LAK on r2SCAN geometries gives an In atom (bonded to 5 O; 3.34 Å from the defect) at interstitial H (charge -1; as H on metal; nearest metals Ga at 1.7 Å, Zn at 1.8 Å, Ga at 2.5 Å, In at 2.9 Å and In at 3.2 Å) in amorphous phase of InGaZnO4 (3 K/ps quench) (remark: such values missed their lab check, which had only other elements; a learned potential made the glass; usually not the lowest form at this charge) a quadrupole coupling C_Q of ¹¹⁵In of 333 MHz.

PBE0-D3(BJ) gives the gas-phase reaction SiH2(py) → SiH2 + pyridine (py: pyridine) (remark: not checked against measurements) a bond dissociation enthalpy at 298 K of 146.9 kJ/mol and a reaction entropy at 298 K and 1 bar of 147 J/(mol K).

HSE06-D3(BJ)//r2SCAN+rVV10 predicts that the ligand transfer F* + HBr → Br* + HF, which hands Br to a top Zr atom (originally bonded to 5 F and 3 O) on fluorinated (-111) facet of m-ZrO2 carrying 18.0 F per square nanometre (lateral cell area of 1.33 nm²) (remark: r2SCAN+rVV10 missed its lab check on barriers; no saddle was found; the ligand ends on another atom; the starting site has a lower form; the surface is metastable, as it has a lower form) has an activation barrier (from the adsorbed state) of 0.53 eV.

HISS predicts that interstitial C in monoclinic HfO2 (P21/c) (net spin 1 μB at charge -3 and 0 μB at charge -4, in a metastable form at charge -4) (remark: one charge is never the lowest (negative U); the same atoms are lower as another defect; such values missed their lab check) has a vertical photoionization energy (electron release from charge -4) of 3.07 eV.